Simulation summary

PET-MAD-S 1.6 (machine-learned potential) predicts that the (110) surface of YScN2 (P4/mmm) (4.7 Å film) has a surface formation energy of 1.06 J/m^2.